Computed values

Task: estimate the PBEsol result for ordered Cd0.75Hg0.25S0.25Te0.5Se0.25 (Cm, no. 8).
Answer: mean distance from Te to its 4 nearest neighbours 2.784 Å and mean distance from Se to its 4 nearest neighbours 2.665 Å